Simulation summary

compound  functional  spacing [Å]
Au(111) on a NaTaO₃(001) substrate  r2SCAN+rVV10  2.32
Pd(111) on a Ta-terminated tungsten carbide-type TaN(0001) substrate  r2SCAN+rVV10  2.24
Co(0001) on a C-terminated WC(0001) substrate  r2SCAN+rVV10  1.44
Au(111) on a PbO(001) substrate  r2SCAN+rVV10  2.87
Ag(111) on a CuAlO₂(01−12) substrate  r2SCAN+rVV10  2.40
Zn(0001) on a SrHfO₃(001) substrate  r2SCAN+rVV10  2.42
Pd(001) on a Sr-terminated SrHfO₃(010) substrate  r2SCAN+rVV10  2.31
Bi(0001) on a SrMoO₄(112) substrate  r2SCAN+rVV10  1.87
Fe(110) on SiO2(001) (α-cristobalite structure)  r2SCAN+rVV10  1.63
Cu₃Au(111) on a Si₂N₂O(110) substrate  r2SCAN+rVV10  1.77
Tl(0001) on an InTaO₄(010) substrate  r2SCAN+rVV10  2.38
Ga(010) on Si3N4(10−10) (α-silicon nitride structure)  r2SCAN+rVV10  2.10
CuPd(110) on a ZnGa₂O₄(001) substrate  r2SCAN+rVV10  1.67
Nb(110) on a MoO₃(100) substrate  r2SCAN+rVV10  1.09
Ca(001) on a CaWO₄(112) substrate  r2SCAN+rVV10  0.59
Ni(111) on a GaN(10−10) substrate  r2SCAN+rVV10  1.92
Au(001) on a LiYF₄(112) substrate  r2SCAN+rVV10  2.34
Au(111) on an YTaO₄(−111) substrate  r2SCAN+rVV10  2.32
Au(001) on a LaAlO₃(11−20) substrate  r2SCAN+rVV10  2.01
Cu(001) on a Ta₃N₅(011) substrate  r2SCAN+rVV10  1.12
In(101) on PbWO4(101) (scheelite structure)  r2SCAN+rVV10  2.72
Rh(001) on a corundum-type Al₂O₃(0001) substrate  r2SCAN+rVV10  2.08
Fe(110) on a polar orthorhombic hafnia-type HfO₂(210) substrate  r2SCAN+rVV10  1.54
Ir(001) on CaF2(110) (fluorite structure)  r2SCAN+rVV10  2.30